Computed values

Formula	Case	Method	Remark	Result
isolated neutral O–I diatomic system	lowest electronic state found, head-on collision, vs. center-of-mass energy	scalar-relativistic PBE0	not checked against measurements	minimum internuclear distance at a collision energy of 1000 eV 0.4741 Å; minimum internuclear distance at a collision energy of 3000 eV 0.3072 Å
reaction [Si(C₂H₄NO₂)₂(OH)₂] + H₂O ⇌ [Si(C₂H₄NO₂)₂(OH)₃]⁻ + H⁺ in aqueous solution	ligand, in any protonation state: glycinate	PBE0-D3(BJ)/SMD//B3LYP-D4 with 12 explicit outer waters	the same calculation in ωB97M-V/SMD missed its lab check; the method's mean absolute error on like measurements is 2.2 log units	−log Ka at 25 °C 12.6